gas-phase abstraction ScCp2Cl + CH3 → ScCp2 + CH3Cl
functional: ωB97X-D3(BJ)
length of the reacting Sc–Cl bond in the first reactant: 2.37 Å
Mayer's bond order for the reacting scandium-chlorine bond in the first-listed reactant: 1.00
atomic charge of Sc in the first reactant from Hirshfeld population analysis: 0.44 e